Computed values

* solid In2(C5H10N)2(Me)4 (C5H10N has SMILES [NH-]C1CCCC1), molecular crystal, space group P21, hypothetical packing copied from the Al analogue: rev-vdW-DF2 (remark: the real compound may be bridged, and far less volatile) mean In-C bond length 2.182 Å, mean In-N bond length 2.250 Å, shortest intermolecular C-H contact 2.54 Å, shortest intermolecular H-H contact 2.18 Å, shortest intermolecular N-C contact 3.55 Å, shortest intermolecular In-C contact 4.25 Å